{"formula": "reaction CH3C(CH3)N* + O* → CH3C(CH2)N* + OH* on the Mo(111) surface", "xc": "rev-vdW-DF2", "C-H distance in the transition state (breaking bond) [Å]": 1.45, "H-O distance in the transition state (forming bond) [Å]": 1.28, "magnitude of the transition state's imaginary frequency (rigid slab) [cm-1]": 1464, "net Bader charge on the adsorbate in the transition state [e]": -1.81, "zero-point correction to the forward barrier [eV]": -0.13}
{"formula": "conversion of adsorbed Ru(acac)2 and adsorbed O to adsorbed Ru(CH3C(O)CHC(CH2)O)(acac) and adsorbed OH on Ru(10-11)", "case": "acac: acetylacetonate", "xc": "rev-vdW-DF2", "C-H distance in the transition state (breaking bond) [Å]": 1.48, "H-O distance in the transition state (forming bond) [Å]": 1.17, "magnitude of the transition state's imaginary frequency (rigid slab) [cm-1]": 1176, "net Bader charge on the adsorbate in the transition state [e]": -1.91, "zero-point correction to the forward barrier [eV]": -0.11}
{"formula": "*CCHCH2CCCH2CH2CO → *CCHCHCCCH2CH2CO + *H over Ir(211)", "xc": "rev-vdW-DF2", "C-H distance in the transition state (breaking bond) [Å]": 1.46, "magnitude of the transition state's imaginary frequency (rigid slab) [cm-1]": 705, "net Bader charge on the adsorbate in the transition state [e]": -1.03, "zero-point correction to the forward barrier [eV]": -0.18}
{"formula": "the reaction CH3CH2OH* → CH3CHOH* + H* on Rh(111) precovered with 9.9 CO per nm²", "case": "1.01 nm² cell", "xc": "rev-vdW-DF2", "remark": "the barrier may be too high, as the path starts above the reactants' lowest state; the barrier may be too low, as DFT didn't follow the whole path", "C-H distance in the transition state (breaking bond) [Å]": 1.67, "magnitude of the transition state's imaginary frequency (rigid slab) [cm-1]": 277, "net Bader charge on the adsorbate in the transition state [e]": 0.53, "zero-point correction to the forward barrier [eV]": -0.17}